Simulation summary

ωB97X-D3(BJ) predicts that the product complex of the gas-phase ligand exchange Pt(CH3)3Cp + AlH3 → PtH(CH3)3 + AlH2Cp (singlet) has an entropy at 298 K and 1 bar relative to the separated reactants of -167.4 J/(mol K), a Pt-Al distance (additional bond between the two reactants) of 2.46 Å, a Pt-Al Mayer bond order (additional bond between the two reactants) of 0.40, a Pt-H distance (additional bond between the two reactants) of 1.74 Å, a Pt-H Mayer bond order (additional bond between the two reactants) of 0.43 and a C-Al distance (additional bond between the two reactants) of 2.06 Å. r2SCAN gives H_i near the Al2O3/GaN(0001) interface (2.5 Å into the GaN from interface 1, the Ga face, (0001), of GaN against Al2O3, bonded to 1 N at charge +1, bonded to 2 Ga at charge -1, Fermi level at the VBM of GaN, against H2 molecules) (remark: one site in one model; its depth differs with its charge; not checked against measurements) a formation energy (charge +1) of -0.78 eV. r2SCAN with HSE06 band edges gives a germanium-for-arsenic substitution in CuAu-I Ga0.5Al0.5As (an ordered alloy) (remark: may be too deep; only probably shallow; this method missed its lab check) a transition level above valence band (0/-1) of 0.15 eV and a transition level below conduction band (0/-1) of 1.69 eV. r2SCAN+rVV10//rev-vdW-DF2 gives the decomposition SiClF3* → SiF3* + Cl* over Si-terminated IrSi(011), indexed with b < a < c (remark: the same calculation in rev-vdW-DF2 missed its lab check) an activation barrier from the adsorbed reactant of 0.54 eV and an energy of the transition state relative to the gas-phase reactant of 0.14 eV.